Simulation summary

Calculations on CH3CH(CH3)NCHCHNC(CH2)CH3(ads) on the mixed Ni–Si termination of NiSi(010) (unit cell edges b < a < c) with rev-vdW-DF2 yield a zero-point energy change on adsorption of 0.08 eV, a net Bader charge on the adsorbate of -1.40 e, a work function change on adsorption (one adsorbate per 1.73 nm²) of -1.10 eV and a highest harmonic wavenumber of the adsorbate of 3051 cm-1.
With rev-vdW-DF2, we obtain for AlH2Cp adsorbed on Al-terminated D023-ZrAl3(110) a zero-point energy change on adsorption of 0.03 eV, a net Bader charge on the adsorbate of -1.23 e, a work function change on adsorption (one adsorbate per 1.47 nm²) of -0.26 eV and a highest harmonic wavenumber of the adsorbate of 3127 cm-1.
Calculations on NH3 adsorbed on Al/Cu-terminated η2-CuAl (001) (b < c < a axis convention) with rev-vdW-DF2 yield a zero-point energy change on adsorption of 0.1 eV, a net Bader charge on the adsorbate of -0.06 e, a work function change on adsorption (one adsorbate per 1.23 nm²) of -0.68 eV and a highest harmonic wavenumber of the adsorbate of 3418 cm-1.
Calculations on PH3 adsorbed on Al/Ru-terminated RuAl(110) with rev-vdW-DF2 (remark: some starts fell apart, so it may be short-lived) yield a zero-point energy change on adsorption of 0.09 eV, a net Bader charge on the adsorbate of 0.09 e, a work function change on adsorption (one adsorbate per 1.01 nm²) of -0.44 eV and a highest harmonic wavenumber of the adsorbate of 2310 cm-1.
Calculations on Ni(CH2CHCH2)Cp adsorbed on Al-terminated NiAl(100) with rev-vdW-DF2 yield a zero-point energy change on adsorption of -0.16 eV, a net Bader charge on the adsorbate of -3.98 e, a work function change on adsorption (one adsorbate per 1.0 nm²) of -0.50 eV and a highest harmonic wavenumber of the adsorbate of 3088 cm-1.